First-principles data

Q: What does r2SCAN+D3(BJ) give for Au3F2S in Immm (uniaxially strained by +2.4% along [100])?
A: The softest optical mode frequency at q = 0 (negative if unstable) is -97.03 cm^-1.

Q: What does PET-OMAD-S (machine-learned potential) give for SnTi3 in Pm-3n (remark: without LO-TO splitting)?
A: The maximum zone-center phonon frequency (no LO-TO splitting) is 272 cm^-1.

Q: What does EAM (force field) give for TaFePtPd in I-4m2 (-1% biaxial strain in the (001) plane) (remark: doubtful: it relaxed to a cell whose proportions differ from the given one's by over 8%)?
A: The atomic volume is 15 A^3/atom.

Task: estimate the WC result for K2RbYI6 in R3 (remark: doubtful: it includes the strain energy of another functional's geometry).
Answer: ΔE_f -1.8 eV/atom

When Mg0.5Zn0.5O (alloy) is measured, the band gap is 4.5 eV (film).
Task: estimate the B3LYP result for ordered Mg0.5Zn0.5O in P4/mmm (uniaxially strained by -1.5% along [110]).
Answer: calculated VBM–CBM gap 3.9 eV

Q: What does mTASK give for MgTiF6 in R-3?
A: The calculated minimum direct band gap is 6.458 eV.

Q: What does HSE give for D022 TaPd3 in I4/mmm?
A: The softest optical mode frequency at q = 0 (negative if unstable) is 121.0 cm^-1.

Q: What does PBEsol+D3 give for BaSr3Bi2O in Immm (remark: doubtful: the cell and its end members may not have kept one structure)?
A: The enthalpy of mixing ΔH_mix from the I4/mmm end members Ba4Bi2O and Sr4Bi2O is 54.80 meV per atom.